Simulation summary

We ran DFT (r2SCAN) on orthorhombic YWC2 (space group #62) and found that its average volume per atom is 13.0 Å³ per atom. When trigonal LaCdAsTe (space group #164) is calculated with r2SCAN+rVV10, the average volume per atom is 31.2 Å³ per atom.